dissociative electron attachment to gas-phase LaBr producing La⁻ and Br by ωB97M-V//ωB97X-D3(BJ) (remark: not checked against measurements; includes a large, rough spin-orbit shift; a ground state's spin is unsure; spin-contaminated; an atom's spin-orbit lowering may be too small) → thermodynamic threshold (T = 0 K) 4.16 eV
SnHI2⁺ + I + 2e⁻ channel in electron ionization of gaseous SnHI3 by B2GP-PLYP-D3(BJ)//ωB97X-D3(BJ) (remark: not checked against measurements) → thermodynamic threshold (T = 0 K) 10.05 eV